Relaxed structures from a DFT study of Be on Si's site at the Si core of the basal 90° Shockley partial in SiC (P63mc)

They can include metastable forms and reference structures, such as a clean host or a free molecule. Learned potentials proposed many of the starting structures, and made any amorphous part.

The defect in the dipole's cell (BeC448Si447, charge -1, net moment 1 μB), relaxed in r2SCAN:
896
Lattice="19.5527 -20.1928 -1.5565 17.7566 20.1928 1.5522 0 0 12.3107" pbc="T T T"
Si 8.974 -2.387 -0.185
C 8.889 -5.505 -0.064
C 17.576 -17.965 -0.018
Si 19.365 -17.343 -0.012
C 19.454 -15.449 -0.013
Si 15.935 -14.796 -0.014
Si 21.241 -14.824 -0.013
C 15.971 -12.904 -0.013
C 21.283 -12.922 -0.014
Si 14.206 -12.275 -0.014
Si 19.511 -12.288 -0.013
Si 24.853 -12.309 -0.02
C 14.205 -10.4 -0.013
C 19.521 -10.396 -0.012
C 24.865 -10.399 -0.014
Si 12.429 -9.791 -0.015
Si 17.742 -9.765 -0.011
Si 23.084 -9.755 -0.012
Si 28.433 -9.758 -0.016
C 12.412 -7.916 -0.02
C 17.721 -7.872 -0.01
C 23.075 -7.846 -0.008
C 28.441 -7.831 -0.01
Si 8.883 -7.355 -0.036
Si 14.171 -7.283 -0.012
Si 19.49 -7.24 -0.008
Si 24.858 -7.196 -0.008
Si 30.232 -7.199 -0.018
C 14.13 -5.405 -0.008
C 19.437 -5.351 -0.005
C 24.829 -5.289 -0.001
C 30.256 -5.285 -0.022
Si 10.644 -4.888 -0.019
Si 5.408 -4.814 -0.022
Si 15.875 -4.748 -0.005
Si 21.203 -4.706 -0.006
Si 32.074 -4.682 -0.014
Si 26.62 -4.61 0.026
C 10.653 -3.056 -0.009
C 5.49 -2.926 -0.02
C 15.775 -2.857 0.003
C 21.088 -2.812 -0.005
C 32.155 -2.778 -0.02
Si 13.99 -2.254 0.005
Si 3.788 -2.239 0.009
Si 19.272 -2.199 -0.001
Si 24.672 -2.119 0.019
Si 30.358 -2.098 -0.034
C 13.787 -0.366 0.029
C 19.062 -0.314 0.003
C 24.31 -0.257 -0.018
C 36.007 -0.303 -0.008
C 26.56 -2.693 0.083
C 4.053 -0.346 0.069
Si 5.931 0.243 0.121
Si 11.993 0.229 0.072
Be 27.372 0.576 0.201
Si 9.407 0.204 1.201
C 8.071 -3.028 1.362
C 8.969 2.095 1.412
C 20.23 -17.98 1.53
Si 22.037 -17.363 1.534
C 22.119 -15.466 1.527
C 16.805 -15.432 1.524
Si 23.919 -14.851 1.521
Si 18.581 -14.809 1.525
C 13.327 -12.88 1.526
C 18.623 -12.912 1.525
C 23.954 -12.94 1.521
Si 16.856 -12.282 1.525
Si 22.178 -12.295 1.525
C 11.55 -10.41 1.525
C 16.86 -10.397 1.526
C 22.191 -10.395 1.527
C 27.54 -10.408 1.522
Si 9.773 -9.81 1.522
Si 15.084 -9.776 1.526
Si 20.408 -9.762 1.528
Si 25.76 -9.752 1.525
C 9.765 -7.943 1.51
C 15.063 -7.892 1.525
C 20.391 -7.862 1.53
C 25.761 -7.833 1.53
Si 11.53 -7.326 1.525
Si 16.825 -7.256 1.529
Si 22.168 -7.225 1.531
Si 27.547 -7.182 1.533
C 6.256 -5.457 1.515
C 11.509 -5.464 1.529
C 16.773 -5.371 1.533
C 22.119 -5.332 1.534
C 27.553 -5.267 1.544
Si 8.029 -4.878 1.456
Si 13.242 -4.787 1.53
Si 18.528 -4.726 1.534
Si 23.894 -4.674 1.535
Si 29.373 -4.639 1.528
C 2.887 -2.871 1.54
C 13.168 -2.896 1.543
C 18.414 -2.833 1.538
C 23.779 -2.782 1.54
C 29.433 -2.744 1.523
Si 6.372 -2.359 1.525
Si 11.397 -2.311 1.526
Si 16.613 -2.217 1.544
Si 21.947 -2.177 1.538
Si 33.106 -2.168 1.523
C 1.343 -0.317 1.548
C 21.705 -0.295 1.536
C 33.35 -0.278 1.495
Si 19.906 0.326 1.543
Si 35.15 0.337 1.52
Si 29.837 0.409 1.505
Si 25.098 0.505 1.486
C 3.352 2.194 1.549
C 19.734 2.219 1.545
Si 5.181 2.796 1.543
Si 10.754 2.758 1.515
Si 16.159 2.821 1.547
Si 21.482 2.861 1.544
Si 31.843 2.893 1.537
C 5.249 4.697 1.534
C 10.689 4.66 1.531
C 16.071 4.712 1.544
C 21.402 4.746 1.547
C 31.92 4.782 1.539
Si 7.056 5.308 1.508
Si 12.471 5.316 1.54
Si 17.843 5.354 1.544
Si 23.157 5.395 1.55
Si 28.425 5.45 1.54
C 7.078 7.23 1.526
C 12.445 7.227 1.54
C 17.8 7.25 1.543
C 23.122 7.277 1.546
C 28.427 7.321 1.54
Si 10.655 7.856 1.537
Si 16.015 7.87 1.543
Si 21.346 7.883 1.544
Si 26.653 7.91 1.545
C 10.658 9.773 1.541
C 16.008 9.765 1.543
C 21.33 9.763 1.542
C 26.645 9.775 1.537
Si 14.23 10.404 1.543
Si 19.56 10.394 1.543
Si 24.869 10.38 1.539
C 24.866 12.249 1.534
C 14.251 12.31 1.545
C 19.572 12.286 1.543
Si 16.039 12.931 1.545
Si 21.347 12.897 1.541
C 16.094 14.825 1.547
C 21.389 14.78 1.542
Si 17.889 15.45 1.548
Si 16.251 17.996 1.55
Si 27.631 -2.036 1.588
C 11.156 -0.421 1.593
C 16.395 -0.331 1.561
Si 3.149 0.302 1.566
Si 14.574 0.285 1.584
C 14.385 2.178 1.551
C 30.073 2.298 1.55
C 24.942 2.353 1.556
Si 26.706 2.94 1.564
C 26.67 4.826 1.567
C 18.002 17.346 1.553
C 28.039 -0.211 1.721
C 6.745 -0.523 1.757
C 8.277 -0.527 2.471
Si 8.808 -2.358 2.905
Si 8.883 -7.342 3.044
C 8.878 -5.48 3.019
Si 10.618 -4.832 3.049
C 24.378 -0.25 3.043
C 30.785 -0.239 2.99
Si 32.535 0.363 3.039
Si 7.942 2.719 2.971
C 7.955 4.642 3.025
C 17.571 -17.964 3.061
Si 19.362 -17.342 3.066
C 19.452 -15.448 3.064
Si 15.947 -14.783 3.064
Si 21.239 -14.823 3.064
C 15.977 -12.896 3.065
C 21.282 -12.921 3.063
Si 14.208 -12.278 3.066
Si 19.51 -12.288 3.065
Si 24.855 -12.311 3.057
C 14.207 -10.403 3.065
C 19.52 -10.396 3.066
C 24.867 -10.4 3.063
Si 12.432 -9.796 3.063
Si 17.741 -9.767 3.066
Si 23.084 -9.756 3.066
Si 28.433 -9.757 3.063
C 12.418 -7.926 3.059
C 17.72 -7.874 3.068
C 23.076 -7.846 3.069
C 28.441 -7.83 3.072
Si 14.173 -7.284 3.063
Si 19.489 -7.241 3.069
Si 24.858 -7.197 3.069
Si 30.232 -7.198 3.072
C 14.133 -5.406 3.065
C 19.435 -5.352 3.073
C 24.83 -5.291 3.072
C 30.257 -5.283 3.079
Si 5.408 -4.819 3.064
Si 15.875 -4.746 3.072
Si 21.201 -4.708 3.073
Si 32.08 -4.689 3.07
Si 26.619 -4.611 3.072
C 5.495 -2.941 3.072
C 10.575 -2.936 3.056
C 15.772 -2.853 3.08
C 21.082 -2.816 3.076
C 32.17 -2.795 3.073
C 26.56 -2.686 3.075
Si 3.783 -2.249 3.079
Si 13.981 -2.248 3.087
Si 19.268 -2.199 3.078
Si 24.678 -2.126 3.058
Si 30.39 -2.098 3.055
C 3.972 -0.35 3.108
C 13.702 -0.365 3.141
C 19.052 -0.315 3.076
C 35.996 -0.301 3.07
Si 5.765 0.24 3.145
Si 0.498 0.321 3.09
Si 17.253 0.311 3.088
Si 22.549 0.355 3.066
C 6.068 2.131 3.066
C 11.664 2.12 3.087
C 17.075 2.204 3.084
C 22.364 2.243 3.086
C 32.704 2.257 3.069
Si 13.457 2.782 3.091
Si 18.832 2.841 3.081
Si 24.09 2.916 3.1
Si 34.477 2.869 3.071
Si 29.273 2.999 3.089
C 13.379 4.681 3.081
C 18.745 4.729 3.082
C 24.038 4.791 3.098
C 29.301 4.855 3.08
Si 9.76 5.28 3.065
Si 15.16 5.335 3.083
Si 20.507 5.37 3.083
Si 25.793 5.431 3.096
Si 31.068 5.436 3.078
C 9.759 7.208 3.074
C 15.123 7.239 3.082
C 20.465 7.26 3.082
C 25.772 7.305 3.087
Si 7.978 7.865 3.069
Si 13.334 7.862 3.081
Si 18.686 7.876 3.082
Si 23.999 7.897 3.084
Si 29.31 7.916 3.079
C 13.332 9.768 3.082
C 18.673 9.764 3.081
C 23.985 9.767 3.079
Si 11.553 10.422 3.08
Si 16.9 10.399 3.082
Si 22.213 10.387 3.08
C 11.567 12.345 3.083
C 16.919 12.297 3.083
C 22.217 12.269 3.079
Si 18.699 12.918 3.083
Si 23.991 12.866 3.072
Si 13.364 12.955 3.082
C 18.752 14.808 3.085
C 13.408 14.855 3.083
Si 20.537 15.427 3.083
Si 15.217 15.47 3.085
C 15.323 17.368 3.086
Si 18.908 17.979 3.092
Si 11.823 0.22 3.188
C 27.532 2.383 3.152
Si 27.848 0.561 3.416
Si 8.339 0.213 4.293
C 8.057 -3.007 4.495
Si 29.947 0.54 4.464
C 8.796 2.081 4.502
C 20.229 -17.978 4.604
Si 22.035 -17.36 4.608
C 22.119 -15.465 4.602
C 16.805 -15.434 4.603
Si 18.582 -14.81 4.605
Si 23.918 -14.849 4.595
C 13.323 -12.888 4.605
C 18.623 -12.913 4.604
C 23.953 -12.939 4.596
Si 16.856 -12.281 4.605
Si 22.178 -12.295 4.601
C 11.55 -10.409 4.601
C 16.86 -10.397 4.606
C 22.191 -10.395 4.604
C 27.539 -10.41 4.599
Si 9.774 -9.81 4.596
Si 15.084 -9.774 4.604
Si 20.409 -9.761 4.605
Si 25.76 -9.752 4.603
C 9.766 -7.945 4.583
C 15.062 -7.89 4.604
C 20.392 -7.861 4.608
C 25.76 -7.83 4.608
Si 11.529 -7.323 4.588
Si 16.824 -7.256 4.607
Si 22.17 -7.223 4.609
Si 27.543 -7.174 4.611
C 6.257 -5.463 4.596
C 11.507 -5.458 4.582
C 16.772 -5.37 4.611
C 22.124 -5.327 4.612
C 27.532 -5.242 4.623
Si 8.02 -4.869 4.555
Si 13.249 -4.798 4.604
Si 18.527 -4.726 4.613
Si 23.903 -4.67 4.612
Si 29.335 -4.597 4.605
C 2.889 -2.866 4.619
C 13.183 -2.917 4.614
C 18.413 -2.833 4.617
C 23.803 -2.772 4.611
C 29.33 -2.628 4.601
Si 11.416 -2.364 4.627
Si 6.376 -2.3 4.608
Si 16.614 -2.217 4.62
Si 21.95 -2.174 4.612
Si 33.118 -2.171 4.602
C 1.357 -0.317 4.638
C 16.409 -0.33 4.627
C 21.685 -0.295 4.595
C 33.349 -0.28 4.594
Si 14.6 0.287 4.642
Si 19.893 0.326 4.611
Si 35.148 0.337 4.609
Si 25.113 0.382 4.622
C 3.366 2.188 4.632
C 14.401 2.18 4.624
C 19.724 2.219 4.62
C 24.961 2.281 4.639
C 30.14 2.391 4.617
Si 10.685 2.685 4.599
Si 5.201 2.782 4.626
Si 16.166 2.824 4.623
Si 21.471 2.862 4.62
Si 31.886 2.935 4.612
C 10.656 4.62 4.61
C 5.256 4.687 4.614
C 16.075 4.714 4.621
C 21.397 4.749 4.622
C 26.663 4.835 4.647
C 31.941 4.81 4.615
Si 7.064 5.295 4.587
Si 12.454 5.296 4.617
Si 17.845 5.355 4.621
Si 23.148 5.409 4.625
Si 28.427 5.445 4.627
C 7.08 7.222 4.604
C 12.437 7.216 4.618
C 17.801 7.251 4.621
C 23.117 7.286 4.622
C 28.427 7.317 4.621
Si 10.653 7.856 4.614
Si 16.016 7.87 4.62
Si 21.343 7.886 4.621
Si 26.652 7.91 4.623
C 10.658 9.774 4.618
C 16.008 9.765 4.62
C 21.328 9.765 4.619
C 26.644 9.773 4.614
Si 14.23 10.406 4.62
Si 19.559 10.395 4.62
Si 24.87 10.382 4.616
C 14.25 12.313 4.621
C 19.571 12.286 4.621
C 24.867 12.254 4.611
Si 16.039 12.932 4.621
Si 21.346 12.896 4.619
C 16.093 14.826 4.623
C 21.388 14.778 4.62
Si 17.889 15.452 4.624
C 18.001 17.35 4.63
Si 16.247 17.996 4.626
Si 27.371 -2.058 4.666
C 6.593 -0.403 4.687
Si 3.177 0.297 4.665
Si 26.674 2.971 4.67
C 11.026 -0.534 4.837
C 26.884 -0.23 4.799
C 9.483 -0.554 5.513
Si 8.974 -2.387 5.97
C 17.579 -17.965 6.137
Si 19.367 -17.343 6.143
C 19.455 -15.449 6.143
Si 15.938 -14.796 6.141
Si 21.242 -14.824 6.142
C 15.971 -12.904 6.142
C 21.284 -12.921 6.141
Si 14.205 -12.275 6.142
Si 19.512 -12.288 6.142
Si 24.853 -12.309 6.135
C 14.205 -10.4 6.141
C 19.521 -10.396 6.144
C 24.865 -10.399 6.141
Si 12.429 -9.791 6.14
Si 17.742 -9.765 6.144
Si 23.084 -9.755 6.143
Si 28.433 -9.759 6.138
C 12.412 -7.915 6.136
C 17.721 -7.872 6.145
C 23.075 -7.846 6.147
C 28.441 -7.832 6.145
Si 8.883 -7.355 6.119
Si 14.171 -7.282 6.143
Si 19.49 -7.24 6.147
Si 24.858 -7.197 6.148
Si 30.233 -7.202 6.136
C 8.889 -5.504 6.092
C 14.13 -5.405 6.147
C 30.259 -5.288 6.131
Si 10.644 -4.888 6.136
Si 5.408 -4.813 6.133
Si 32.078 -4.686 6.141
C 10.653 -3.056 6.147
C 5.489 -2.926 6.136
C 32.161 -2.783 6.134
Si 30.37 -2.103 6.12
C 24.231 -0.264 6.124
C 36.006 -0.303 6.143
C 30.645 -0.215 6.07
Si 22.491 0.349 6.143
Si 32.489 0.371 6.117
C 11.691 2.121 6.143
C 32.699 2.257 6.15
Si 7.953 2.723 6.09
C 7.958 4.645 6.125
Si 9.76 5.284 6.144
Si 7.978 7.864 6.146
C 19.436 -5.351 6.15
C 24.828 -5.288 6.156
Si 15.875 -4.748 6.151
Si 21.202 -4.706 6.151
Si 26.619 -4.615 6.185
C 15.775 -2.856 6.159
C 21.085 -2.812 6.153
C 26.561 -2.685 6.244
Si 13.991 -2.254 6.16
Si 3.788 -2.239 6.164
Si 19.268 -2.197 6.156
Si 24.643 -2.117 6.177
C 13.788 -0.366 6.185
C 4.053 -0.346 6.225
C 19.055 -0.313 6.161
Si 11.994 0.229 6.227
Si 0.494 0.322 6.163
Si 17.245 0.31 6.171
C 6.099 2.14 6.182
C 17.072 2.203 6.165
C 22.348 2.245 6.157
C 27.514 2.356 6.223
Si 13.469 2.794 6.154
Si 18.831 2.839 6.163
Si 24.071 2.931 6.159
Si 29.268 2.945 6.17
Si 34.477 2.867 6.154
C 13.384 4.688 6.156
C 18.744 4.728 6.161
C 24.03 4.802 6.159
C 29.294 4.821 6.165
Si 15.164 5.338 6.158
Si 20.507 5.37 6.162
Si 25.786 5.441 6.177
Si 31.062 5.424 6.156
C 9.76 7.211 6.152
C 15.125 7.24 6.158
C 20.465 7.26 6.161
C 25.77 7.31 6.165
Si 13.336 7.861 6.156
Si 18.686 7.876 6.16
Si 23.996 7.899 6.162
Si 29.31 7.919 6.157
C 13.334 9.766 6.157
C 18.673 9.764 6.16
C 23.984 9.768 6.156
Si 11.555 10.417 6.157
Si 16.899 10.399 6.16
Si 22.212 10.388 6.158
C 11.573 12.334 6.16
C 16.918 12.298 6.16
C 22.217 12.269 6.157
Si 18.699 12.918 6.16
Si 23.991 12.864 6.152
Si 13.367 12.952 6.161
C 18.752 14.809 6.162
C 13.414 14.85 6.163
Si 20.538 15.429 6.162
Si 15.22 15.469 6.163
C 15.329 17.366 6.165
Si 18.91 17.98 6.172
Si 5.931 0.243 6.277
Si 27.171 0.539 6.521
Si 9.407 0.204 7.357
C 8.071 -3.028 7.517
Si 8.029 -4.878 7.612
C 33.359 -0.28 7.65
Si 25.085 0.533 7.578
C 8.969 2.095 7.568
C 20.23 -17.98 7.686
Si 22.037 -17.363 7.69
C 22.119 -15.466 7.683
C 16.807 -15.431 7.679
Si 23.919 -14.851 7.676
Si 18.583 -14.809 7.68
C 13.327 -12.88 7.681
C 18.624 -12.912 7.681
C 23.954 -12.94 7.676
Si 16.856 -12.281 7.68
Si 22.178 -12.295 7.68
C 11.55 -10.409 7.68
C 16.86 -10.397 7.681
C 22.191 -10.395 7.682
C 27.54 -10.409 7.677
Si 9.773 -9.809 7.678
Si 15.084 -9.776 7.681
Si 20.408 -9.762 7.683
Si 25.76 -9.753 7.68
C 9.765 -7.943 7.665
C 15.063 -7.892 7.681
C 20.391 -7.862 7.686
C 25.762 -7.833 7.686
Si 11.53 -7.326 7.68
Si 16.825 -7.256 7.685
Si 22.168 -7.224 7.687
Si 27.549 -7.185 7.689
C 6.256 -5.457 7.67
C 11.509 -5.463 7.684
C 16.773 -5.37 7.689
C 22.119 -5.331 7.69
C 27.557 -5.27 7.699
Si 13.242 -4.787 7.685
Si 18.528 -4.725 7.69
Si 23.894 -4.673 7.694
Si 29.383 -4.653 7.685
C 2.887 -2.871 7.695
C 13.168 -2.896 7.698
C 18.414 -2.832 7.696
C 23.776 -2.781 7.701
C 29.455 -2.76 7.684
Si 6.372 -2.359 7.68
Si 11.397 -2.311 7.682
Si 16.613 -2.216 7.701
Si 21.943 -2.174 7.697
Si 33.113 -2.171 7.678
C 11.157 -0.421 7.748
C 1.341 -0.317 7.703
C 16.396 -0.33 7.719
C 21.695 -0.293 7.7
Si 3.149 0.302 7.721
Si 14.575 0.285 7.741
Si 19.901 0.327 7.704
Si 35.156 0.336 7.675
Si 29.925 0.393 7.671
C 3.352 2.194 7.704
C 14.386 2.178 7.707
C 19.729 2.22 7.702
C 30.085 2.288 7.706
C 24.913 2.387 7.709
Si 5.181 2.796 7.698
Si 10.754 2.758 7.671
Si 16.159 2.821 7.704
Si 21.477 2.862 7.702
Si 31.856 2.893 7.694
C 5.249 4.697 7.69
C 10.689 4.66 7.686
C 16.071 4.712 7.699
C 21.399 4.748 7.702
C 26.666 4.85 7.724
C 31.922 4.781 7.694
Si 7.056 5.308 7.663
Si 12.472 5.316 7.695
Si 17.843 5.354 7.7
Si 23.152 5.4 7.708
Si 28.427 5.457 7.7
C 7.078 7.23 7.681
C 12.445 7.227 7.696
C 17.8 7.25 7.699
C 23.12 7.281 7.702
C 28.427 7.324 7.695
Si 10.656 7.856 7.692
Si 16.015 7.87 7.698
Si 21.345 7.884 7.7
Si 26.652 7.914 7.701
C 10.658 9.773 7.696
C 16.008 9.765 7.698
C 21.329 9.764 7.697
C 26.644 9.777 7.692
Si 14.23 10.404 7.698
Si 19.559 10.395 7.698
Si 24.868 10.381 7.694
C 24.866 12.25 7.689
C 14.251 12.31 7.699
C 19.572 12.286 7.699
Si 16.039 12.931 7.7
Si 21.347 12.897 7.696
C 16.094 14.825 7.701
C 21.388 14.78 7.697
Si 17.889 15.45 7.702
C 18.002 17.346 7.708
Si 16.251 17.995 7.703
Si 27.66 -2.089 7.76
Si 26.667 2.991 7.756
C 6.745 -0.523 7.913
C 28.163 -0.24 7.872
C 8.277 -0.527 8.626
Si 8.808 -2.358 9.06
Si 7.942 2.719 9.126
C 17.572 -17.964 9.218
Si 19.362 -17.342 9.222
C 19.452 -15.448 9.22
Si 15.948 -14.782 9.219
Si 21.239 -14.823 9.22
C 15.978 -12.896 9.22
C 21.282 -12.921 9.219
Si 14.209 -12.277 9.221
Si 19.51 -12.288 9.22
Si 24.855 -12.311 9.213
C 14.208 -10.402 9.22
C 19.52 -10.396 9.222
C 24.867 -10.4 9.219
Si 12.432 -9.796 9.218
Si 17.741 -9.766 9.222
Si 23.085 -9.756 9.221
Si 28.433 -9.758 9.219
C 12.418 -7.926 9.214
C 17.72 -7.873 9.223
C 23.076 -7.846 9.224
C 28.442 -7.832 9.228
Si 8.883 -7.342 9.2
Si 14.173 -7.284 9.218
Si 19.49 -7.241 9.225
Si 24.859 -7.197 9.225
Si 30.233 -7.202 9.229
C 8.878 -5.48 9.175
C 14.133 -5.406 9.22
C 19.435 -5.352 9.229
C 24.832 -5.291 9.227
C 30.262 -5.289 9.236
Si 5.408 -4.819 9.219
Si 10.618 -4.832 9.204
Si 15.875 -4.746 9.228
Si 21.202 -4.706 9.23
Si 32.084 -4.694 9.227
Si 26.623 -4.616 9.229
C 5.495 -2.941 9.227
C 10.575 -2.936 9.212
C 15.771 -2.853 9.236
C 21.083 -2.815 9.235
C 32.182 -2.802 9.229
C 26.574 -2.695 9.229
Si 3.783 -2.248 9.234
Si 13.981 -2.248 9.242
Si 19.27 -2.199 9.236
Si 24.692 -2.112 9.209
Si 30.408 -2.109 9.223
C 19.056 -0.315 9.24
C 35.996 -0.301 9.228
C 24.414 -0.232 9.179
C 30.82 -0.25 9.162
Si 0.498 0.321 9.246
Si 17.256 0.311 9.248
Si 22.574 0.358 9.217
Si 32.558 0.361 9.203
C 6.068 2.131 9.221
C 11.664 2.12 9.242
C 17.076 2.204 9.241
C 22.361 2.245 9.242
C 32.711 2.256 9.227
Si 13.457 2.782 9.246
Si 18.834 2.841 9.24
Si 34.482 2.87 9.228
Si 29.275 2.995 9.243
C 7.955 4.642 9.181
C 13.379 4.681 9.236
C 18.745 4.729 9.239
C 29.302 4.853 9.232
Si 9.76 5.28 9.22
Si 15.161 5.335 9.239
Si 20.507 5.37 9.241
Si 31.069 5.435 9.234
C 9.759 7.208 9.23
C 15.124 7.239 9.238
C 20.466 7.26 9.239
C 25.77 7.313 9.242
Si 7.978 7.864 9.224
Si 13.335 7.861 9.237
Si 18.687 7.876 9.238
Si 23.997 7.9 9.241
Si 29.311 7.918 9.235
C 13.333 9.767 9.237
C 18.673 9.764 9.237
C 23.983 9.769 9.234
Si 11.553 10.421 9.235
Si 16.899 10.399 9.237
Si 22.212 10.388 9.236
C 11.568 12.344 9.238
C 16.918 12.298 9.238
C 22.217 12.27 9.235
Si 18.699 12.918 9.238
Si 23.99 12.866 9.228
Si 13.365 12.953 9.237
C 18.752 14.808 9.24
C 13.41 14.852 9.238
Si 20.537 15.427 9.239
Si 15.219 15.469 9.24
C 15.326 17.366 9.24
Si 18.908 17.979 9.248
C 3.971 -0.35 9.263
C 13.701 -0.365 9.297
Si 5.764 0.24 9.3
Si 11.823 0.22 9.343
C 27.528 2.38 9.291
Si 24.083 2.925 9.265
C 24.034 4.8 9.256
Si 25.788 5.443 9.261
Si 27.865 0.56 9.587
Si 8.339 0.213 10.448
Si 29.957 0.548 10.616
C 9.766 -7.945 10.738
Si 11.528 -7.324 10.744
C 11.507 -5.458 10.737
Si 8.02 -4.869 10.711
C 8.057 -3.007 10.651
C 8.796 2.081 10.657
Si 7.064 5.295 10.743
C 20.228 -17.979 10.76
Si 22.034 -17.36 10.764
C 22.118 -15.465 10.757
C 16.804 -15.434 10.758
Si 18.581 -14.81 10.76
Si 23.918 -14.849 10.751
C 13.326 -12.885 10.76
C 18.623 -12.913 10.76
C 23.953 -12.939 10.752
Si 16.856 -12.281 10.76
Si 22.178 -12.295 10.757
C 11.551 -10.41 10.757
C 16.86 -10.397 10.761
C 22.191 -10.395 10.76
C 27.539 -10.41 10.754
Si 9.774 -9.811 10.753
Si 15.084 -9.774 10.759
Si 20.409 -9.761 10.761
Si 25.761 -9.752 10.758
C 15.062 -7.89 10.759
C 20.393 -7.86 10.763
C 25.761 -7.831 10.764
Si 16.824 -7.256 10.762
Si 22.171 -7.222 10.764
Si 27.544 -7.174 10.767
C 6.257 -5.463 10.751
C 16.772 -5.371 10.766
C 22.126 -5.325 10.767
C 27.534 -5.247 10.777
Si 13.248 -4.798 10.759
Si 18.527 -4.726 10.768
Si 23.907 -4.665 10.766
Si 29.335 -4.596 10.761
C 2.889 -2.866 10.775
C 13.182 -2.917 10.77
C 18.413 -2.834 10.773
C 23.815 -2.764 10.764
C 29.337 -2.632 10.753
Si 11.416 -2.364 10.782
Si 6.375 -2.3 10.763
Si 16.614 -2.217 10.776
Si 21.963 -2.173 10.768
Si 33.12 -2.171 10.762
Si 27.37 -2.03 10.828
C 6.593 -0.403 10.842
C 1.357 -0.317 10.794
C 16.409 -0.331 10.783
C 21.721 -0.293 10.756
C 33.352 -0.28 10.762
Si 3.176 0.297 10.82
Si 14.6 0.287 10.798
Si 19.912 0.327 10.77
Si 35.149 0.338 10.771
Si 25.192 0.387 10.775
C 3.366 2.188 10.788
C 14.401 2.18 10.78
C 19.73 2.219 10.778
C 24.971 2.285 10.786
C 30.143 2.397 10.769
Si 10.685 2.685 10.754
Si 5.201 2.782 10.782
Si 16.167 2.824 10.779
Si 21.477 2.86 10.779
Si 31.886 2.937 10.768
Si 26.692 2.963 10.842
C 10.656 4.62 10.765
C 5.256 4.687 10.77
C 16.075 4.714 10.777
C 21.4 4.748 10.78
C 26.665 4.837 10.794
C 31.943 4.812 10.77
Si 12.454 5.296 10.772
Si 17.845 5.355 10.777
Si 23.151 5.408 10.786
Si 28.427 5.447 10.783
C 7.081 7.222 10.759
C 12.437 7.216 10.773
C 17.801 7.251 10.777
C 23.118 7.286 10.781
C 28.428 7.319 10.775
Si 10.653 7.856 10.769
Si 16.016 7.87 10.776
Si 21.344 7.886 10.778
Si 26.653 7.91 10.78
C 10.658 9.773 10.773
C 16.008 9.765 10.776
C 21.329 9.765 10.775
C 26.644 9.774 10.77
Si 14.23 10.406 10.775
Si 19.559 10.395 10.776
Si 24.87 10.382 10.772
C 14.25 12.312 10.777
C 19.571 12.286 10.776
C 24.867 12.254 10.766
Si 16.039 12.932 10.777
Si 21.346 12.896 10.775
C 16.094 14.826 10.779
C 21.388 14.778 10.776
Si 17.889 15.451 10.78
C 18.001 17.35 10.786
Si 16.248 17.996 10.782
C 26.916 -0.235 10.924
C 11.026 -0.534 10.992
C 9.483 -0.555 11.668
C 30.615 -0.208 12.231
Si 7.953 2.723 12.245
Si 0.494 0.322 12.32
Si 17.249 0.31 12.325
Si 22.537 0.352 12.305
Si 32.471 0.373 12.279
C 6.099 2.14 12.338
C 11.691 2.121 12.298
C 17.074 2.203 12.321
C 22.363 2.243 12.315
C 32.693 2.258 12.307
Si 13.469 2.794 12.31
Si 18.834 2.839 12.318
Si 24.094 2.915 12.311
Si 29.245 2.947 12.32
Si 34.473 2.867 12.31
C 7.958 4.645 12.28
C 13.384 4.688 12.312
C 18.745 4.727 12.317
C 24.038 4.791 12.318
C 29.301 4.83 12.316
Si 9.76 5.284 12.3
Si 15.163 5.338 12.313
Si 20.508 5.369 12.318
Si 25.795 5.431 12.334
Si 31.062 5.427 12.311
C 9.76 7.211 12.307
C 15.125 7.24 12.314
C 20.465 7.259 12.317
C 25.772 7.305 12.321
Si 7.978 7.864 12.301
Si 13.336 7.861 12.311
Si 18.686 7.876 12.316
Si 23.999 7.897 12.318
Si 29.311 7.917 12.313
C 13.334 9.766 12.313
C 18.673 9.764 12.315
C 23.985 9.767 12.312
Si 11.555 10.417 12.313
Si 16.899 10.399 12.315
Si 22.213 10.387 12.313
C 11.573 12.333 12.317
C 16.918 12.298 12.316
C 22.217 12.268 12.312
Si 18.699 12.918 12.316
Si 23.991 12.863 12.307
Si 13.367 12.952 12.318
C 13.415 14.85 12.321
C 18.752 14.809 12.318
Si 20.538 15.429 12.317
Si 15.221 15.468 12.319
C 15.331 17.366 12.322
Si 18.91 17.98 12.328
C 27.528 2.346 12.353
